DFT results

At the HSE06 level, the (Zn_Si–C_Si) defect complex in diamond cubic Si (space group #227) (charge 0, spin 1, about C3v symmetry, nucleus: Si with 4 Si at 2.36 Å, 5.95 Å from the atom with the most spin, mean of 6 alike) (remark: the isotropic part lacks core polarization) shows a ²⁹Si principal hyperfine coupling constant (smallest in magnitude) of -1.06 MHz, a ²⁹Si A-tensor principal component of second-largest magnitude of -1.22 MHz and a largest-magnitude principal value of the ²⁹Si hyperfine tensor of -4.52 MHz.

According to HSE06, N_i in beta-Si3N4 (space group #176) (charge -2, spin 1/2, about C1 symmetry, nucleus: Si with 4 N at 1.70 to 1.76 Å, 2.89 Å from the atom with the most spin) (remark: this charge is never the stable one; the isotropic part lacks core polarization) has a ²⁹Si principal hyperfine coupling constant (smallest in magnitude) of 4.77 MHz, a ²⁹Si A-tensor principal component of second-largest magnitude of 6.11 MHz and a largest-magnitude principal value of the ²⁹Si hyperfine tensor of 6.81 MHz.